α-Bi, (11-20) surface plane, 9.2 Å thick; DFT (PBE) (remark: doubtful); near-Fermi-level density of states (DOS, window half-width ≈ 0.2 eV): 0.242 states/eV per atom